At the HSE06 level, a complex of a native Ga interstitial and an Al-on-Ga substitution in β-gallia (C2/m) shows a metastable triple donor level (2+/3+) above Ev of 3.77 eV, a metastable triple donor level (2+/3+) below Ec of 0.42 eV, a metastable double donor level (+/2+) above Ev of 3.49 eV and a metastable double donor level (+/2+) below Ec of 0.69 eV.